Calculated properties

C$_7$H$_8$Br$_2$ (space group P$\bar{1}$) by r2SCAN+rVV10 shifted to the HSE06 gap → Abbe number (ν$_d$) 5.5